Calculations on Fe on Ga's site next to Li on Ga's site in beta-Ga2O3 in C2/m (charge -2, spin 5/2, on the Ga site with 6 O at a mean 2.00 Å and the Ga site with 6 O at a mean 2.00 Å, about C1 symmetry, nucleus: O with 2 Ga at 1.82 to 1.92 Å and 1 Fe at 2.03 Å, 2.03 Å from the atom with the most spin) with hybrid DFT (HSE06) yield an isotropic ¹⁷O hyperfine coupling a of -12.5 MHz, an axial ¹⁷O hyperfine coupling b (A∥ = a + 2b) of -2.41 MHz, a quadrupole coupling eQVzz/h of ¹⁷O of 4.49 MHz, a field-gradient asymmetry η of 0.80, a net spin on the atom (in its Voronoi cell) of 0.097 electrons and a net s spin on the atom (in its PAW sphere) of 0.007 electrons.
Calculations on N on O's site next to a vacancy of O in MgO in Fm-3m (charge 0, spin 1/2, about C2v symmetry, nucleus: O with 6 Mg at 2.09 to 2.13 Å, 2.09 Å from the atom with the most spin, mean of 4 alike) with PBEsol on HSE06 geometries yield an isotropic ¹⁷O hyperfine coupling a of -16.6 MHz, an axial ¹⁷O hyperfine coupling b (A∥ = a + 2b) of -2.88 MHz, a quadrupole coupling eQVzz/h of ¹⁷O of -0.54 MHz and a net spin on the atom (in its Voronoi cell) of 0.021 electrons.
Calculations on interstitial O next to interstitial O in HfO2 in Pca21 (charge -1, spin 1/2, about C1 symmetry, nucleus: O with 3 Hf at 2.03 to 2.29 Å, 4.03 Å from the atom with the most spin) with DD-PBE0 on HSE06 geometries (remark: this charge is never the stable one; the electron may be partly the host's own) yield an isotropic ¹⁷O hyperfine coupling a of -4.07 MHz, an axial ¹⁷O hyperfine coupling b (A∥ = a + 2b) of -4.77 MHz, a quadrupole coupling eQVzz/h of ¹⁷O of 1.95 MHz and a net spin on the atom (in its Voronoi cell) of 0.026 electrons.
With DD-PBE0 on HSE06 geometries, we obtain for Al on Zr's site next to W on Hf's site in HfZrO4 in Pc (polar orthorhombic phase, Hf and Zr in alternate (001) planes, charge -3, spin 1, about C1 symmetry, nucleus: O with 1 Al at 1.83 Å, 1 W at 2.09 Å and 1 Zr at 2.12 Å, 2.09 Å from the atom with the most spin) an isotropic ¹⁷O hyperfine coupling a of -4.79 MHz, an axial ¹⁷O hyperfine coupling b (A∥ = a + 2b) of -4.59 MHz and a net spin on the atom (in its Voronoi cell) of 0.104 electrons.
Calculations on Cu on Hf's site in HfSiO4 in I41/amd (charge -1, spin 1, about C2v symmetry, nucleus: O with 1 Si at 1.63 Å and 2 Hf at 2.13 to 2.29 Å, 4.44 Å from the atom with the most spin, mean of 2 alike) with DD-PBE0 on HSE06 geometries yield an isotropic ¹⁷O hyperfine coupling a of -1.74 MHz, an axial ¹⁷O hyperfine coupling b (A∥ = a + 2b) of -1.13 MHz, a quadrupole coupling eQVzz/h of ¹⁷O of -3.10 MHz and a net spin on the atom (in its Voronoi cell) of 0.012 electrons.
Calculations on the (Cl_O–Mg_Zr) defect complex in baddeleyite (zirconium(IV) oxide) (charge 0, spin 1/2, on the O site with 3 Zr at a mean 2.09 Å, about C1 symmetry, nucleus: O with 3 Zr at 2.06 to 2.17 Å, 2.56 Å from the atom with the most spin) with r2SCAN on HSE06 geometries (remark: this charge is never the stable one; in a test radical the isotropic part was over 25% off the all-electron value) yield an isotropic ¹⁷O hyperfine coupling a of -19.5 MHz and an axial ¹⁷O hyperfine coupling b (A∥ = a + 2b) of -17.0 MHz.
With hybrid DFT (HSE06), we obtain for interstitial Rh in alpha-Al2O3 in R-3c (charge 0, spin 1/2, about C1 symmetry, nucleus: O with 4 Al at 1.91 to 2.06 Å and 1 Rh at 2.26 Å, 2.26 Å from the atom with the most spin) an isotropic ¹⁷O hyperfine coupling a of -58.3 MHz, an axial ¹⁷O hyperfine coupling b (A∥ = a + 2b) of -9.09 MHz, a quadrupole coupling eQVzz/h of ¹⁷O of 2.14 MHz, a field-gradient asymmetry η of 0.61, a net spin on the atom (in its Voronoi cell) of 0.058 electrons and a net s spin on the atom (in its PAW sphere) of 0.007 electrons.
Calculations on the Cu_Ge defect in tetragonal germanium(IV) oxide (charge 0, spin 3/2, about Cs symmetry, nucleus: O with 2 Ge at 1.85 Å and 1 Cu at 1.95 Å, 1.95 Å from the atom with the most spin, mean of 2 alike) with DD-PBE0 on HSE06 geometries yield an isotropic ¹⁷O hyperfine coupling a of -28.3 MHz, an axial ¹⁷O hyperfine coupling b (A∥ = a + 2b) of -7.16 MHz, a quadrupole coupling eQVzz/h of ¹⁷O of 8.33 MHz and a net spin on the atom (in its Voronoi cell) of 0.133 electrons.
With hybrid DFT (HSE06), we obtain for Ga on Si's site next to interstitial Li in α-quartz SiO2 in P3221 (charge +1, spin 1/2, about C1 symmetry, nucleus: O with 2 Si at 1.59 to 1.64 Å, 2.52 Å from the atom with the most spin) (remark: HSE06, which gave the structure, may spread the hole too far) an isotropic ¹⁷O hyperfine coupling a of -11.6 MHz, an axial ¹⁷O hyperfine coupling b (A∥ = a + 2b) of -13.6 MHz, a quadrupole coupling eQVzz/h of ¹⁷O of -4.81 MHz, a field-gradient asymmetry η of 0.34, a net spin on the atom (in its Voronoi cell) of 0.073 electrons and a net s spin on the atom (in its PAW sphere) of 0.002 electrons.